Calculated properties

With B2GP-PLYP-D3(BJ)//ωB97X-D3(BJ), we obtain for the gas-phase ion-pair formation e⁻ + Mo(CO)(PMe3) → Mo(PMe3)⁻ + CO⁺ + e⁻ (remark: not checked against measurements; spin-contaminated; an electronic state is unsure) a thermochemical threshold energy at 0 K of 15.97 eV.
With r2SCAN-D4//ωB97X-D3(BJ), we obtain for the process MoHF<sub>2</sub>(g) + e⁻ → MoF<sub>2</sub>(g) + H⁺(g) + 2e⁻ (remark: not checked against measurements) a thermochemical threshold energy at 0 K of 16.26 eV.
With B2GP-PLYP-D3(BJ)//ωB97X-D3(BJ), we obtain for the gas-phase dissociative ionization e⁻ + AlH(OMe) → Al(OMe)⁺ + H + 2 e⁻ (remark: not checked against measurements) a thermochemical threshold energy at 0 K of 10.03 eV.
With ωB97M-V//ωB97X-D3(BJ), we obtain for the gas-phase ion-pair formation e⁻ + ZnBrI → ZnBr⁺ + I⁻ + e⁻ (remark: not checked against measurements) a thermochemical threshold energy at 0 K of 8.88 eV.